Calculated properties

Compound	Space group	Theory	Result	measured
Nb2Sn	P63/mmc	AM05	density of states within about 0.2 eV of the Fermi level 0.973 states/eV per atom	-
cesium thallium trichloride	Pm3̄m	MS2	theoretical band gap 0.00 eV	CsTlCl3 (double perovskite): band gap 2.5 eV (indirect)